r2SCAN+rVV10 predicts that EtOH adsorbed on bare amorphous InGaZnO4 (intact molecule, surface coverage 0.86 nm^-2) (remark: one small patch, and a learned potential made the glass) has a minimum O-Zn distance between adsorbate O and surface Zn of 2.01 Å, a shortest hydrogen bond (O-H···O), adsorbate H to acceptor of 1.62 Å, a largest O-H bond length change upon adsorption of 0.057 Å and a largest C-O bond length change upon adsorption of 0.022 Å. r2SCAN+rVV10 gives EtOH adsorbed on hydroxylated wurtzite ZnO(0001), with 5.6 bridging OH per nm² (intact molecule, surface coverage 0.92 nm^-2) (remark: the slab has an unscreened polarization field; at best metastable, as a reacted form is lower in r2SCAN+rVV10; a bond of the surface opens) a minimum O-Zn distance between adsorbate O and surface Zn of 2.04 Å, a shortest hydrogen bond (O-H···O), adsorbate H to acceptor of 1.33 Å and a largest O-H bond length change upon adsorption of 0.146 Å.